DFT results

Compound  Method  Remark  Energy of the defect at the boundary minus that of the same defect in bulk RuAl [eV]
diffusion of the interstitial C along the Σ7 (321)[-111] symmetric tilt grain boundary in CsCl-type RuAl  r2SCAN  not checked against measurements  -1.17